Calculated properties

CuInTe2 (space group I-42d), (110) surface, 8.9 Å film
functional: r2SCAN
remark: doubtful: it includes the strain energy of another functional's geometry
surface energy per unit area: 0.4 J/m²

CoPtNi (space group P4/nmm), (100)-oriented surface, thickness t = 6.6 Å
functional: PET-OMat-S (machine-learned potential)
surface energy per unit area: 2.2 J/m²

ordered Sc0.5In0.5N (space group C2/m), (010)-oriented surface, thickness t = 4.9 Å
functional: PBEsol
remark: doubtful: it includes the strain energy of another functional's geometry
surface energy per unit area: 2.5 J/m²

Si3C (space group P3m1), (11-20)-oriented surface, thickness t = 5.1 Å
functional: PBE
surface energy per unit area: 0.9 J/m²

TiNbSi4 (space group Amm2), (010)-oriented surface, thickness t = 7.1 Å
functional: PET-MAD-S 1.6 (machine-learned potential)
surface energy per unit area: 2.2 J/m²

zinc-blende AlAs (space group F-43m), (110)-oriented surface, thickness t = 6.0 Å
functional: PBEsol
remark: doubtful: it includes the strain energy of another functional's geometry
surface energy per unit area: 0.9 J/m²

rock-salt ZrN (space group Fm-3m), (110) surface, 9.7 Å film
functional: SevenNet-l3i5 (machine-learned potential)
surface energy per unit area: 2.2 J/m²

Hg3S2Se (space group Cm), (010)-oriented surface, thickness t = 19.0 Å
functional: PBEsol
surface energy per unit area: 0.2 J/m²

La2ScFeO6 (space group P-6m2), (11-20)-oriented surface, thickness t = 7.6 Å
functional: PET-OMat-S (machine-learned potential)
remark: not the ground state
surface energy per unit area: 0.7 J/m²

2H-ZnSe, (10-10)-oriented surface, thickness t = 14.0 Å
functional: PBE
surface energy per unit area: 0.3 J/m²
observed: ZnSe (F-43m): surface energy = 0.6 J/m² ((110) face, fracture energy, fracture experiments)

ordered In0.8Ga0.2P0.2As0.8 (space group Imm2), (010)-oriented surface, thickness t = 4.2 Å
functional: SevenNet-0 (machine-learned potential)
surface energy per unit area: 0.4 J/m²

ordered ZnS0.5Se0.5 (space group P3m1), (11-20)-oriented surface, thickness t = 9.6 Å
functional: LDA
surface energy per unit area: 0.5 J/m²

rhombohedral NaNbO3 (space group R3c), (11-20)-oriented surface, thickness t = 11.0 Å
functional: PET-OMat-S (machine-learned potential)
surface energy per unit area: 0.7 J/m²

Ni2Al5 (space group C2/m), (100)-oriented surface, thickness t = 8.9 Å
functional: PBEsol
surface energy per unit area: 1.2 J/m²

SnSb (space group I-4m2), (100) surface, 11.9 Å film
functional: MACE-MPA-0 (machine-learned potential)
surface energy per unit area: 0.3 J/m²

TiCd (space group P4/nmm), (100)-oriented surface, thickness t = 8.6 Å
functional: PET-OMat-S (machine-learned potential)
surface energy per unit area: 1.1 J/m²

NiSi (space group Pmmn), (001)-oriented surface, thickness t = 18.7 Å
functional: PBEsol
surface energy per unit area: 2.1 J/m²

Sr2Ge (space group Pnma), (010) surface, 7.7 Å film
functional: revPBE+D3
remark: doubtful: it includes the strain energy of another functional's geometry
surface energy per unit area: 0.9 J/m²

Th2Al (space group I4/mcm), (101) surface, 11.2 Å film
functional: PBEsol
surface energy per unit area: 1.4 J/m²

Sn2GeSeTe2 (space group P21/m), (010)-oriented surface, thickness t = 8.7 Å
functional: PBE
surface energy per unit area: 0.2 J/m²

Pd2GeSi (space group Pmn21), (100) surface, 5.1 Å film
functional: SevenNet-l3i5 (machine-learned potential)
surface energy per unit area: 1.0 J/m²

TiNb2CN2 (space group Imm2), (010)-oriented surface, thickness t = 8.7 Å
functional: PBE
remark: doubtful: it includes the strain energy of another functional's geometry
surface energy per unit area: 1.4 J/m²

B2 RhAl (space group Pm-3m), (110)-oriented surface, thickness t = 4.2 Å
functional: LDA
remark: doubtful: it includes the strain energy of another functional's geometry
surface energy per unit area: 2.5 J/m²

TiGeO4 (space group P-421m), (001)-oriented surface, thickness t = 11.8 Å
functional: SevenNet-l3i5 (machine-learned potential)
surface energy per unit area: 1.9 J/m²